{"formula": "CaAgTlIn", "sg": "Pmma", "xc": "r2SCAN", "heat of formation [eV per atom]": -0.35}
{"formula": "Co14Al", "sg": "P42/mnm", "xc": "r2SCAN", "heat of formation [eV per atom]": 0.02}